First-principles data

* uncharged 180° domain wall in an SnS-type monolayer of SnS, at +4% strain along the armchair axis with the other axis held, started between two rows, two walls per 10 cells: r²SCAN+rVV10 (remark: not checked against measurements; the wall may be at a saddle, and functionals differ widely) DW energy EDW (negative if the striped state is preferred) 77.77 meV/Å, wall width (from the steepest gradient between rows) 2.9 Å, max. polar off-centering between DWs divided by the monodomain value 1.02
* uncharged 180° domain wall in an SnS-type monolayer of SnTe, at +2% strain along the armchair axis with the other axis held, started on a row with an upper metal, two walls per 10 cells: r²SCAN+rVV10 (remark: not checked against measurements; the wall may be at a saddle, and functionals differ widely) DW energy EDW (negative if the striped state is preferred) 30.62 meV/Å, wall width (from the steepest gradient between rows) 12.50 Å, max. polar off-centering between DWs divided by the monodomain value 0.91
* uncharged 180° domain wall in a CuInP2S6-type monolayer of CuInP2S6, at +2% biaxial strain, started between two rows of mobile ions, two walls per 4 cells: GGA-PBEsol (remark: not checked against measurements; the wall may be at a saddle, and functionals differ widely) DW energy EDW (negative if the striped state is preferred) -11.45 meV/Å, wall width (from the steepest gradient between rows) 5.3 Å, max. polar off-centering between DWs divided by the monodomain value 1.02
* uncharged 180° domain wall in an NbOI2-type monolayer of NbOBr2, started within a pair of chains, two walls per 4 cells: GGA-PBEsol (remark: not checked against measurements; the wall may be at a saddle, and functionals differ widely) DW energy EDW (negative if the striped state is preferred) 0.72 meV/Å, wall width (from the steepest gradient between rows) 3.1 Å, max. polar off-centering between DWs divided by the monodomain value 1
* uncharged 180° domain wall in an SnS-type monolayer of SnSe, at +4% strain along the armchair axis with the other axis held, started between two rows, two walls per 6 cells: r²SCAN+rVV10 (remark: not checked against measurements; the wall may be at a saddle, and functionals differ widely) DW energy EDW (negative if the striped state is preferred) 73.65 meV/Å, max. polar off-centering between DWs divided by the monodomain value 0.99
* uncharged 180° domain wall in an NbOI2-type monolayer of NbOI2, at +4% strain along the metal-oxygen chain axis with the other axis held, started between two pairs of chains, two walls per 4 cells: GGA-PBEsol (remark: not checked against measurements; the wall may be at a saddle, and functionals differ widely) DW energy EDW (negative if the striped state is preferred) 0.61 meV/Å, wall width (from the steepest gradient between rows) 4.4 Å, max. polar off-centering between DWs divided by the monodomain value 1